Compound; System; Method; Remark; CBM depth below vacuum [eV]
gallium(II) sulfide; sheet, two layers, turned 180°, S over S; PBE+D3; -; 3.59
SnBiSbS4; sheet, two layers, turned 180°, S over S; PBE0@PBE; doubtful; 4.75
GaTe; sheet, two layers, turned 180°, Te over a hollow; PBE+D3(BJ); -; 3.94
WSTe; sheet, two layers, turned 180°, S over Te; r2SCAN+rVV10; doubtful; 3.06
Cr2Se2Te; sheet; HSE; doubtful; 5.10
InGaS2 (indium gallium sulfide); sheet, two layers, parallel, S over a hollow; PBE+D3(BJ); doubtful; 4.23
PtSSe; sheet, two layers, parallel, S over S; RPBE; doubtful; 4.13
Sb2Se2Te; sheet, two layers, turned 180°, Se over Te; LDA; -; 4.85
Ga2SeS; sheet; optB88-vdW; doubtful; 4.28
WS2; sheet, two layers, turned 180°, S over W; rev-vdW-DF2; -; 4.14
indium monosulfide; sheet, two layers, turned 180°, S over a hollow; LDA; -; 5.13
tungsten ditelluride; sheet, two layers, turned 180°, Te over a hollow; LDA; -; 3.19
tin disulfide; sheet; PBE+D3(BJ); -; 5.17
Sb2SeTe2; sheet, two layers, parallel, Te over Te; r2SCAN+D3(BJ); doubtful; 4.87
In2TeSe; sheet, two layers, turned 180°, Se over In; HSE; doubtful; 3.96
gallium selenide; sheet, two layers, parallel, Se over Se; r2SCAN+D3(BJ); -; 3.71
BiSbSTe2; sheet, two layers, parallel, Te over Te; r2SCAN+D3(BJ); doubtful; 5.51
ZrSSe; sheet, two layers, parallel, S over Zr; HSEsol; doubtful; 5.31
Ga2TeSe; sheet, two layers, parallel, Se over Te; PBE+D3; doubtful; 3.61
GeBrI; sheet; HSE; doubtful; 3.82
Al2SeS; sheet, two layers, parallel, Se over Al; HSEsol; -; 3.99
InAlO3 (indium aluminum oxide); sheet, two layers, turned 180°, O over Al; PBE+D3(BJ); doubtful; 7.88
CuI; sheet, two layers, parallel, I over I; r2SCAN+D3(BJ); -; 2.62
InGaTe2; sheet, two layers, turned 180°, Te over In; PBE+D3; doubtful; 4.25